First-principles data

At the r²SCAN+rVV10 level, the Li2B (021) surface [Cmcm, #63] shows an E_vac − EF of 2.74 eV.
According to r2SCAN, the (110) surface of Ge3P4 [Pnma] (remark: may be polar) has a surface energy of 0.48 J/m².